Formula; System; Functional; Remark; Stable charge state in the p-type limit (E_F at the top of the 4H-SiC valence band) [e]; Stable defect charge in the n-type limit (E_F = E_CBM) of 4H-SiC [e]
one Si atom replacing C in the vicinity of the SiO2/4H-SiC(1-100) interface; site coordinated to 4 Si in the 4H-SiC layer, at a distance of 1.0 Å from interface 2; HISS; "one site in one model; shallow levels aren't counted; its rebonding leaves an atom further out short of a bond"; 2; 0.00